DFT results

We ran r²SCAN+rVV10 shifted to the HSE06 gap on CH3NH3F (R3m, #160) and found that its refractive index at 589 nm (across c) is 1.43 and its refractive index at 589 nm (along c) is 1.42.

We ran r²SCAN shifted to the HSE06 gap on CuCrTiS4 (P2, #3) and found that its refractive index at 589 nm (at 28° from a) is 3.32, its refractive index at 589 nm (at 34° from c) is 3.77 and its refractive index at 589 nm (along b) is 4.28.

We ran r²SCAN shifted to the HSE06 gap + SOC on high-temperature monoclinic BiPO4 and found that its refractive index at 589 nm (at 32° from a) is 1.97, its refractive index at 589 nm (along b) is 1.99 and its refractive index at 589 nm (at 39° from c) is 2.07.

When ScInW2O8 (P-3m1) is calculated with r²SCAN+U shifted to the HSE06 gap, the refractive index at 589 nm (across c) is 1.96 and the refractive index at 589 nm (along c) is 1.98.

We ran r²SCAN+rVV10 shifted to the HSE06 gap on CaAgScTe3 (C2/m, #12) and found that its refractive index at 589 nm (along b) is 3.89, its refractive index at 589 nm (at 11° from c) is 3.85 and its refractive index at 589 nm (at 23° from a) is 4.15.

When Rb2TlBiO4 (I-4, #82) is calculated with r²SCAN shifted to the HSE06 gap + SOC, the refractive index at 589 nm (across c) is 3.00 and the refractive index at 589 nm (along c) is 2.89.

We ran r²SCAN shifted to the HSE06 gap on Ca2PaP3 (C2/m, #12) and found that its refractive index at 589 nm (perpendicular to the ab plane) is 4.04, its refractive index at 589 nm (along a) is 4.62 and its refractive index at 589 nm (along b) is 4.69.

When InVMo2O8 (P-3m1, #164) is calculated with r²SCAN+U shifted to the HSE06 gap, the refractive index at 589 nm (across c) is 2.14 and the refractive index at 589 nm (along c) is 2.11.

When Er2Si2O7 (P2_1/c, #14) is calculated with r²SCAN shifted to the HSE06 gap, the refractive index at 589 nm (at 10° from a) is 1.70, the refractive index at 589 nm (nearly perpendicular to the ab plane) is 1.74 and the refractive index at 589 nm (along b) is 1.75.

We ran r²SCAN shifted to the HSE06 gap on ordered CdGeAs0.5P1.5 (C2, #5) and found that its refractive index at 589 nm (at 4° from c) is 3.95, its refractive index at 589 nm (along b) is 3.96 and its refractive index at 589 nm (nearly perpendicular to the bc plane) is 4.02.

We ran r²SCAN shifted to the HSE06 gap on SnO2 (Pbcn, #60) and found that its refractive index at 589 nm (along a) is 1.96, its refractive index at 589 nm (along b) is 1.98 and its refractive index at 589 nm (along c) is 2.01. Experiment gives SnO2 (cassiterite, P42/mnm) a refractive index of 2 (at 589 nm, in the basal plane) and a refractive index of 2.093 (single crystal, at 589 nm, along c).

When AgBiSeS (P6_3mc, #186) is calculated with r²SCAN+rVV10 shifted to the HSE06 gap, the refractive index at 589 nm (across c) is 4.97 and the refractive index at 589 nm (along c) is 4.19.

When ordered W0.25Mo0.75Te0.5Se1.5 (P-6m2, #187) is calculated with r²SCAN shifted to the HSE06 gap + SOC, the refractive index at 589 nm (across c) is 4.70 and the refractive index at 589 nm (along c) is 3.59.

We ran r²SCAN+rVV10 shifted to the HSE06 gap on KTl2In3Br6 (C2/m, #12) and found that its refractive index at 589 nm (nearly perpendicular to the ab plane) is 2.44, its refractive index at 589 nm (at 4° from a) is 2.52 and its refractive index at 589 nm (along b) is 2.63.

When NbICl3 (Immm) is calculated with r²SCAN+rVV10 shifted to the HSE06 gap, the refractive index at 589 nm (along a) is 2.78, the refractive index at 589 nm (along b) is 2.51 and the refractive index at 589 nm (along c) is 2.43.

When Ac2PuO6 (Pnnm, #58) is calculated with r²SCAN shifted to the HSE06 gap, the refractive index at 589 nm (along a) is 1.98, the refractive index at 589 nm (along b) is 1.91 and the refractive index at 589 nm (along c) is 1.93.